Computed values

Compound & Symmetry & Theory & Calculated band-gap energy [eV] \\
\hline
trigonal ordered AlSe$_{0.75}$S$_{0.25}$ & P3m1, No. 156 & GW (G₀W₀@PBE) & 2.03 \\